DFT results

As1 Mn1 O7 V1 (P1), element: Mg / derived from the filling of voids (a learned potential's choice of filling) / capacity on filling it with Mg: 169 mAh/g